DFT results

Q: What does r²SCAN+rVV10 give for KMgBr3 in Pnma?
A: The rigidity modulus is 14 GPa and the E-modulus is 37 GPa.

Task: estimate the r²SCAN+rVV10 result for 2H-WSe2.
Answer: crystal density 9.00 g cm⁻³, signed distance to the hull of all other phases (positive above) 8 meV atom⁻¹ and atomisation energy per atom 5.21 eV atom⁻¹
As measured, it has a density of 9.2 g/cm³ (hexagonal, 298 K) and a cohesive energy of 5.13 eV per atom (heats of formation).

Q: What does Boltzmann equation in r²SCAN+rVV10 give for NbWReS6 in P1 (temperature: 300) (remark: relaxed again to a volume 8% larger than its try's)?
A: The average κ_L at 300 K (BTE, r2SCAN) is 54.24 W/m·K, the mean relative phonon linewidth at 300 K (dispersion-corrected r2SCAN) is 0.2 % and the proportion of κ_L due to wave-like phonon tunnelling at 300 K (Boltzmann equation, r2SCAN) is 0.14 %.

Q: What does Boltzmann equation in r²SCAN+U give for Ag3Ga3W2O12 in Ia-3d (temperature: 300)?
A: The average lattice thermal conductivity at 300 K from the Boltzmann transport equation with r2SCAN+U is 1.64 W/m·K, the lowest directional κ_L at 300 K (r2SCAN+U, phonon BTE) is 1.64 W/m·K, the ratio of maximum to minimum directional lattice thermal conductivity at 300 K from the Boltzmann transport equation with r2SCAN+U is 1.00, the mean fractional phonon linewidth ⟨Γ/ω⟩ at T = 300 K from r²SCAN+U is 4.0 % and the off-diagonal share of the phonon thermal conductivity at 300 K (Hubbard-corrected r2SCAN) is 46 %.